Calculated properties

We ran r2SCAN+rVV10 on wurtzite SrO (stress-free) (remark: not checked against measurements; the wurtzite cell's phonons weren't tested) and found that its energy relative to the rock-salt phase is 214.8 meV per formula unit.

We ran GGA-PBEsol on wurtzite MgO with 1 Be for Mg in 16 formula units (stress-free) (remark: not checked against measurements; the wurtzite cell's phonons weren't tested) and found that its energy relative to the rock-salt phase is 101.9 meV per formula unit.

When wurtzite MgO with 5 Be for Mg in 16 formula units (lowest arrangement found, stress-free) is calculated with HSE06 on r2SCAN+rVV10 geometries (remark: not checked against measurements; the rock-salt cell is probably only metastable; the wurtzite cell's phonons weren't tested), the energy relative to the rock-salt phase is -78.3 meV per formula unit.